Simulation summary

compound & symmetry & system & theory & remark & result \\
\hline
CuFe & R3̄m & (112̄0) surface plane, 8.7 Å thick & GGA-PBEsol & - & work function 4.36 eV \\
YNi5 & P6/mmm & Sr substituting for Y, 1 in 6 & GGA-PBE & - & substitution energy 1.89 eV \\
ordered W₀.₅Mo₀.₅Si₂ & C2/m & (100) surface plane, 15.6 Å thick & RPBE & - & work function 4.40 eV \\
NiPt₅GeSi₅ & Pm & - & GGA-PBE & - & volume 14.6 Å³/atom \\
beta-Ga₂O₃ & C2/m & (100) surface plane, 6.0 Å thick & vdW-DF2 & doubtful: it includes the strain energy of another functional's geometry & surface energy 0.45 J/m2 \\
PdSeS & P21/c & (001) surface, 8.7 Å film & GGA-PBEsol & - & density of states within about 0.2 eV of the Fermi level 0.324 states/eV per atom \\
W₂Mo & Cmme & - & GGA-PBE & - & density of states within about 0.2 eV of the Fermi level 0.518 states/eV per atom \\
ordered GaSe₀.₅S₀.₅ & P3̄m1 & free-standing 2D crystal, 1 monolayer & HSE06@PBE & - & theoretical smallest direct gap 3.233 eV \\
Pd2GeSi & Pmn21 & (100) surface, 7.0 Å film & GGA-PBEsol & - & surface energy 1.45 J/m2 \\
Ir₄Pd & C2/m & - & PET-OMat-S (machine-learned potential) & - & energy of formation 0.05 eV/atom \\
B1 LiCl & - & (110) surface plane, 10.7 Å thick & PBE+D3(BJ) & - & surface energy 0.53 J/m2 \\
Sr2CdHg & Fm-3m & - & DFT-LDA & - & volume 28.9 Å³/atom \\
wurtzite MgTe & P6₃mc & (112̄0) surface plane, 9.2 Å thick & PET-OMAD-S+D3(BJ) (machine-learned potential) & - & surface energy 0.51 J/m2 \\
Mg₂SnS₃ & P3̄m1 & (101̄0) surface plane, 13.1 Å thick & r2SCAN+D3(BJ) & - & surface energy 0.87 J/m2 \\
Zr₂CN & R3̄m & neutral missing N atom, cell size N_atoms = 28 & r²SCAN & - & density of states within about 0.4 eV of the Fermi level 0.230 states/eV per atom \\
ordered PbSe₀.₅Te₀.₅ & R3̄m & (112̄0) surface plane, 8.8 Å thick & DFT-LDA & - & ionization energy 4.91 eV \\